DFT results

HI* + F* → HF* + I* on Rh(111) (11.9 F/nm² precoverage), slab area 1.01 × 10⁻¹⁴ cm² per cell | RPBE//rev-vdW-DF2 (remark: an adsorbed state may be short-lived; the path may rise further; only an estimate, as no saddle converged; the top lies below the separated reactants or products) | barrier height from the separately adsorbed reactants: -0.71 eV | activation energy of the reverse reaction from the separately adsorbed products: 2.56 eV
Ru [P6_3/mmc], isolated 0.68 nm thick (11-20) slab, thickness: 5 atomic layers, adsorbate: H (ordered, top side only), coverage: 5 atoms/nm² | RPBE on rescaled r2SCAN geometries (remark: this method missed its lab check on elements' work functions) | (Φ_top + Φ_bottom)/2: 4.50 eV
monoclinic HfO2 [P2_1/c], S_O-Sn_Hf, charge -1, spin 1/2, on the O site with 3 Hf at a mean 2.08 Å, about C1 symmetry, nucleus: O with 3 Hf at 2.07 to 2.12 Å, 5.01 Å from the atom with the most spin | PBEsol on HSE06 geometries (remark: this charge is never the stable one; the sign means little, as η is near 1) | ¹⁷O quadrupole coupling constant: 0.93 MHz
rutile TiO2, Mn_Ti, charge -1, S = 2, approximately D2h symmetry | r2SCAN on HSE06 geometries | total manganese spin population: 3.62 electrons | total oxygen spin population: 0.10 electrons | total titanium spin population: 0.27 electrons
aqueous-phase B–O bond breaking in the BF2-OSi(OH)3 borosilicate-glass cluster model by anionic OH⁻ with N(CH3)4⁺, with 3 extra water molecules treated explicitly, 1 mol L⁻¹ preassembled etchant, via an associative pathway | r2SCAN-D4/SMD//B3LYP-D4 (remark: this method missed its lab check) | ΔG(separated reactants → reactant complex) at 25 °C: -33.2 kJ/mol | G(first intermediate, adduct) − G(separated reactants) at 25 °C: -115.5 kJ/mol | relative Gibbs energy of TS2 (3 H transfers, 25 °C, separated reactants = 0): -35.5 kJ/mol | second-intermediate free energy referenced to the free reactants (adduct, 25 °C): -33.1 kJ/mol | G_rel of the 3rd TS (B-O bond-breaking step, T = 25 °C, zero at isolated reactants): -29.9 kJ/mol | Gibbs energy ΔG of the post-reactive complex relative to the reactants at infinite separation (25 °C): -113.6 kJ/mol
cubic Dy2O3, Rh on Dy's site, on the 8a site with 6 O neighbours at a mean 2.28 Å | HSE06 | nearest-neighbour Rh–O distance, charge state -1: 2.17 angstrom | magnitude of the Rh displacement from its lattice site for defect charge -1: 0.00 angstrom | nearest-neighbour Rh–O distance, charge state -3: 2.03 angstrom | magnitude of the Rh displacement from its lattice site for defect charge -3: 1.24 angstrom | nearest-neighbour Rh–O distance, charge state -4: 2.07 angstrom | magnitude of the Rh displacement from its lattice site for defect charge -4: 1.40 angstrom
amorphous indium gallium oxide with an atomic In:Ga ratio of 3:1, Ga atom (with a share of the trapped electrons; neighbours O at 1.89, 1.91, 2.05 and 2.10 Å; nearest metal In at 3.05 Å; 1.62 Å from the defect) at an O vacancy (charge 0; the missing O was bonded to 3 In and 1 Ga; nearest metals Ga at 1.6 Å, In at 2.0 Å, In at 2.3 Å, In at 2.7 Å and Ga at 3.4 Å) | r2SCAN (remark: such values missed their lab check; a learned potential made the glass; it may ionize in a larger cell) | ⁷¹Ga quadrupole coupling C_Q (eQV_zz/h): -15.8 MHz | EFG asymmetry parameter η: 0.32
rhombohedral perovskite AlLaO3, Pt_La | r2SCAN | nearest-neighbour Pt–O distance, charge state -1: 2.10 angstrom | magnitude of the Pt displacement from its lattice site for defect charge -1: 0.76 angstrom | nearest-neighbour Pt–O distance, charge state -2: 2.23 angstrom | magnitude of the Pt displacement from its lattice site for defect charge -2: 0.55 angstrom | nearest-neighbour Pt–O distance, charge state -3: 2.56 angstrom | magnitude of the Pt displacement from its lattice site for defect charge -3: 0.10 angstrom
reaction of HF with Si(GeH3)3–OH (model compound for SiGe) that cleaves the Si–O linkage in aqueous solution, 3 added explicit waters, c(etchant) = 1 mol/L, along the associative path | ωB97M-V/SMD//B3LYP-D4 (remark: this method missed its lab check; the change with temperature is unreliable) | maximum Gibbs energy rise from the reactants or any minimum to a later transition state at 80 °C: 73.1 kJ/mol | log10 of the per-bond transition state theory rate in s⁻¹ at 80 °C in 1 M etchant: 2.1
ZrSi2 [Cmcm], bismuth diffusing by the vacancy mechanism, on Si's site, paired with a Si vacancy, axes c < a < b | r2SCAN | Bader charge on Bi at the saddle point: -0.38 e | magnetic moment of Bi at the transition state: 0 μ_B | relaxation volume at the saddle point: 11.3 Å3 | d_min(Bi-Si) at the TS: 2.79 angstrom | d_min(Bi-Zr) at the TS: 2.87 angstrom
otherwise H-passivated 3C-SiC(001)-2×1, reaction B(CH3)3(g) → B(CH3)2* + CH3* (dissociative adsorption) at the two atoms of one dimer (bare Si and bare Si), slab model with a 1.52 nm² lateral cell | HSE06-D3(BJ)//r2SCAN+rVV10 (remark: not checked against measurements) | ΔE_ads before reaction (negative if bound): -0.73 eV | ΔE_rxn from the separated reactants to the product: -2.94 eV
isolated O adatom on a 1T-PtSe2 monolayer | rev-vdW-DF2 (remark: not checked against measurements) | Ead, free-atom reference (negative for exothermic adsorption): -3.218 eV
bare hexagonal La2O3(0001) after exchange of 0.8 O/nm², each for 2 Br, periodic surface cell, 1.20 nm² in area | rev-vdW-DF2//r2SCAN+rVV10 | ΔE_vac vs. the unmodified surface (referenced to the potential deep in the slab): 0.76 eV
β-ZrF4(100) surface, reaction Zr(en)* + 4 F* → Zr vacancy + ZrF4(en)(g) (en = ethylenediamine) at a top Zr atom (originally bonded to 6 F), periodic surface cell, 1.54 nm² in area | r2SCAN+rVV10 (remark: not checked against measurements) | desorption energy of the etching product: 4.36 eV
the gas-phase ion-pair formation e⁻ + AsCl2(hmds) → AsCl(hmds)⁺ + Cl⁻ + e⁻, hmds: bis(trimethylsilyl)amido | r2SCAN-D4//ωB97X-D3(BJ) (remark: not checked against measurements) | thermochemical threshold at 0 K: 6.34 eV
O transfer from adsorbed MoOI3 to the Mo/Si-terminated tetragonal MoSi2(110) surface to give MoI3* and O* | harmonic transition-state theory on optB88-vdW//rev-vdW-DF2 (remark: the same calculation in rev-vdW-DF2 missed its lab check on barriers; the barrier may be far too high, as the top wasn't joined to the reactant; no saddle, as the path falls straight to the products) | decadic logarithm of the forward rate coefficient in s⁻¹ at 200 °C: 4.1 | decadic logarithm of the forward rate coefficient in s⁻¹ at 300 °C: 5.5 | decadic logarithm of the forward rate coefficient in s⁻¹ at 400 °C: 6.5 | log₁₀(k_−1/s⁻¹), reverse step, per site with θ = 1 for each reacting adsorbate, T = 300 °C: 7.4